Calculated properties

## RhLaSi in P4/nmm
PET-OMat-S (machine-learned potential) results
K$_0$: 63 GPa

## Ni$_2$NbSi$_2$ in I4/mmm, keeping the ZrNi$_2$Si$_2$ lattice
PET-OMat-S (machine-learned potential) results
lowest zone-center optical phonon frequency (negative if imaginary): 119.2 cm-1

## In$_2$CuPd in Fm$\bar{3}$m
HSE12s results
remark: without LO-TO splitting
maximum zone-center phonon frequency (no LO-TO splitting): 138 cm-1

## MgLa2GeO6 in R-3
PBEsol results
remark: without LO-TO splitting
maximum zone-center phonon frequency (no LO-TO splitting): 707 cm-1